First-principles data

rhombohedral ordered Sc0.5Al0.5N (space group R-3m), [11-20] axis strained uniaxially by +2% / r2SCAN meta-GGA (remark: doubtful) / electron effective mass 0.39 m_0
tetragonal Ge5 Li2 (space group P4/mbm) / DFT (PBEsol) / E_form -0.11 eV/atom
trigonal Cd1 Mn3 Te4 (space group P-3m1), at p = 1.5 GPa / DFT (PBEsol) / net magnetic moment μ 0.61 μ_B/atom
hexagonal magnesium selenide (MgSe) (space group P6_3mc) / DFT (PBE) / low-frequency dielectric constant 7.3